Q: What does PBEsol give for Si: silicon with 3 B and 1 Ga added, and 3 Si removed, structure 4e1a96?
A: The energy relative to the starting structure is -0.44 eV.

Q: What does PBEsol give for HfO2: polar orthorhombic HfO2 with 1 O and 2 Ti added, and 2 Hf removed, in charge state −2, structure 932e7e?
A: The energy relative to the starting structure is -0.28 eV.